First-principles data

compound & space group & system & functional & valence-band deformation potential [eV] \\
\hline
ZnCd2Te3 & Cc & temperature: 900, bands: hse06, carriers: holes, doping: 19 & strained cells' levels (r²SCAN, without spin-orbit coupling) & 2.1 \\
Ga2Ru & Fddd & - & strained cells' levels (r²SCAN, without spin-orbit coupling) & 3.5 \\
ScBi3S6 & R-3 & - & strained cells' levels (r²SCAN, without spin-orbit coupling) & 1.0 \\
Mg3BN3 & P63cm & temperature: 900, bands: hse06, carriers: holes, doping: 19 & strained cells' levels (r²SCAN, without spin-orbit coupling) & 1.6 \\
Sn2ZnBeAs4 & I-4 & - & strained cells' levels (r²SCAN, without spin-orbit coupling) & 2.0 \\
RaTa8O14 & Pbam & - & strained cells' levels (r²SCAN, without spin-orbit coupling) & 1.4 \\
TlBr2 & Pnna & - & strained cells' levels (r²SCAN, without spin-orbit coupling) & 2.3 \\
ZnMg2As2 & P3m1 & temperature: 900, bands: hse06, carriers: holes, doping: 19 & strained cells' levels (r²SCAN, without spin-orbit coupling) & 3.2 \\